DFT results

revTPSS gives MoRu<sub>3</sub> [Pmm2, orthorhombic] a near-Fermi-level density of states (DOS, window half-width ≈ 0.2 eV) of 0.915 states/eV per atom and a mean Fermi velocity ⟨v<sub>F</sub>⟩ of 4.520 10⁵ m/s.

r2SCAN+rVV10 gives Rb2CoF6 [Fm-3m] (-1.2% uniaxial strain along [001]) a maximum atom-resolved spin moment of 3.464 Bohr magnetons, a ΔE vs. the undeformed cell of 0.163 meV per atom and a uniaxial stress (tension positive) of -0.264 GPa.

DFT (PBEsol) gives hexagonal SrNiO<sub>3</sub> [P6<sub>3</sub>/mmc, hexagonal] (under 9 GPa pressure) a direction-averaged hole mass m<sub>h</sub> (harmonic mean) of 3.081 mₑ and an optical transition energy (median) of 3.037 eV.

DFT (PBEsol) gives Fe<sub>3</sub>NiSi<sub>4</sub> [R3, rhombohedral] a near-Fermi-level density of states (DOS, window half-width ≈ 0.2 eV) of 0.496 states/eV per atom, a spin polarisation near the Fermi level of -54.61 %, a maximum atom-resolved spin moment of 0.652 Bohr magnetons, a magnetocrystalline anisotropy K per atom (K > 0 for an easy axis) of -0.014 meV per atom, an E<sub>MCA</sub>/V (easy axis positive) of -0.204 MJ/m³ and an orbital moment m<sub>orb</sub> of the most strongly magnetic element of 0.016 Bohr magnetons.

DFT (PBEsol) predicts that LaZnAl<sub>2</sub>Si [I4mm, tetragonal] has a near-Fermi-level density of states (DOS, window half-width ≈ 0.2 eV) of 0.487 states/eV per atom.

DFT (PBEsol) predicts that Sn<sub>6</sub>CSe<sub>2</sub> [C2/m, monoclinic] has a near-Fermi-level density of states (DOS, window half-width ≈ 0.2 eV) of 0.368 states/eV per atom.

WC gives hexagonal close-packed Ni (+3% uniaxial deformation along [0001]) a near-Fermi-level density of states (DOS, window half-width ≈ 0.2 eV) of 1.895 states/eV per atom, a mean Fermi velocity ⟨v<sub>F</sub>⟩ of 2.285 10⁵ m/s, a spin polarisation near the Fermi level of -81.84 % and a maximum atom-resolved spin moment of 0.656 Bohr magnetons. Experiment gives unstrained Ni (fcc, Fm-3m) an ordered moment of 0.6 μB (for Ni, 0 K, neutron diffraction).

SevenNet-0 (machine-learned potential) predicts that Ca4N2Se [Cmcm] has a lowest Γ-point phonon frequency excluding acoustic modes (imaginary reported as negative) of 64.55 1/cm.

HSE06@PBE predicts that SnO<sub>2</sub> [I4/m, tetragonal] (shear strain of +2.25% between the [100] and [001] directions) has a theoretical band gap of 3.59 eV. When unstrained SnO2 (P42/mnm) is measured, the band gap is 3.6 eV (0 K).

HSE06+D3(BJ) gives PdO<sub>2</sub>F<sub>2</sub> [P-1, triclinic] a theoretical band gap of 2.13 eV.

hybrid DFT (HSE06) predicts that Hf<sub>4</sub>Zr<sub>2</sub>CoBi<sub>2</sub> [Amm2, orthorhombic] has an atomic volume of 21.4 A^3/atom.

HSE06+D3(BJ) gives TaWZr<sub>2</sub>S<sub>8</sub> [P3m1, trigonal] an enthalpy of formation of -1.32 eV atom⁻¹.